r2SCAN+rVV10 gives the (001) face of zavaritskite (bismuthyl fluoride) an ionization potential (semilocal DFT) of 6.85 eV and a χ (semilocal DFT) of 3.10 eV. r2SCAN+rVV10 predicts that the (100) face of tungsten(VI) dioxydibromide (WO₂Br₂) [Pmc2₁, orthorhombic] has an ionization potential (semilocal DFT) of 7.11 eV and a χ (semilocal DFT) of 5.67 eV. r2SCAN+rVV10 gives the (111) face of Rb₂LiTlCl₆ [Fm3̄m, cubic] an ionization potential (semilocal DFT) of 7.05 eV and a χ (semilocal DFT) of 4.94 eV. r2SCAN+rVV10 gives the (001) face of Li₃TcO₅ [P1̄, triclinic] an ionization potential (semilocal DFT) of 7.57 eV and a χ (semilocal DFT) of 5.82 eV. r2SCAN+rVV10 predicts that the (110) surface of chalcopyrite CuGaS2 [I-42d] has an ionization potential (semilocal DFT) of 5.36 eV and a χ (semilocal DFT) of 4.08 eV. r2SCAN+rVV10 gives the (100) face of InPS₄ [I4̄, tetragonal] an ionization potential (semilocal DFT) of 6.71 eV and a χ (semilocal DFT) of 3.90 eV. r2SCAN+rVV10 gives the (011̄2) face of CuScS₂ [P3m1, trigonal] an ionization potential (semilocal DFT) of 5.05 eV and a χ (semilocal DFT) of 4.00 eV. r2SCAN+rVV10 predicts that the (001) face of SnGe₂S₆ [Ccce, orthorhombic] has an ionization potential (semilocal DFT) of 6.07 eV and a χ (semilocal DFT) of 4.79 eV. r2SCAN+rVV10 predicts that the (0001) surface of TlBiCl6 [P312] has an ionization potential (semilocal DFT) of 7.71 eV and a χ (semilocal DFT) of 5.77 eV. r2SCAN+rVV10 predicts that the (001) surface of GeAsSe [Pnna] has an ionization potential (semilocal DFT) of 5.84 eV and a χ (semilocal DFT) of 4.01 eV. r2SCAN+rVV10 gives the (0001) face of sodium tin trifluoride (NaSnF₃) [R3̄, rhombohedral] an ionization potential (semilocal DFT) of 5.47 eV and a χ (semilocal DFT) of 2.49 eV. r2SCAN+rVV10 gives the (110) face of sulvanite-type Cu₃NbTe₄ an ionization potential (semilocal DFT) of 4.64 eV and a χ (semilocal DFT) of 3.56 eV. r2SCAN+rVV10 predicts that the (101) surface of Na3TcO5 [P4/nmm] has an ionization potential (semilocal DFT) of 5.41 eV and a χ (semilocal DFT) of 3.57 eV. r2SCAN+rVV10 predicts that the (0001) face of ZnGaAsI [P3̄m1, trigonal] has an ionization potential (semilocal DFT) of 4.04 eV and a χ (semilocal DFT) of 3.00 eV. r2SCAN+rVV10 gives the (110) face of TlCuWS₄ [I4̄, tetragonal] an ionization potential (semilocal DFT) of 5.23 eV and a χ (semilocal DFT) of 3.74 eV. r2SCAN+rVV10 predicts that the (110) face of NaTe₂O₄Cl [P4/mmm, tetragonal] has an ionization potential (semilocal DFT) of 7.14 eV and a χ (semilocal DFT) of 6.63 eV.